La2RuPd (space group Amm2) / DFT-r2SCAN / σ_abs/V for a small spherical nanoparticle in water at λ = 400–700 nm 15 μm²/μm³ / σ_abs/V for a small spherical nanoparticle in water at λ = 700–1350 nm 4.5 μm²/μm³
Au3Cl4Cs8F (space group #166) / r2SCAN+rVV10 / Cs 5p electron count per atom (filled states) 6.0 / occupied Cs 5p band center relative to the valence band maximum -7.32 eV / Au 5d electron count per atom (filled states) 10 / occupied Au 5d band center relative to the valence band maximum -1.23 eV / Cl 3p electron count per atom (filled states) 5.8 / occupied Cl 3p band center relative to the valence band maximum -1.73 eV
Gd2NaO6Ru (space group #14) / DFT-r2SCAN / ΔH_f -2.6 eV per atom
ISrTeTl (space group #160) / r2SCAN+rVV10 / hole effective mass m_h* in the (001) plane 1.1 mₑ / hole effective mass along the c axis 0.55 mₑ
Ga2Pd8Sb (space group #12) / DFT-r2SCAN / volume per atom 16 Å3/atom
CsTlGeOSe2 (space group C2/m) / DFT-HSE06 / computed band gap 2.9 eV
RhRu4Ta5 (space group #123) / DFT-r2SCAN / ρ × λ (worst axis) 12.1 ×10⁻¹⁶ Ω m²
Ga3PtSr2 (space group #187) / DFT-r2SCAN / σ_abs/V for a small spherical nanoparticle in water at λ = 400–700 nm 20 μm²/μm³ / σ_abs/V for a small spherical nanoparticle in water at λ = 700–1350 nm 8.0 μm²/μm³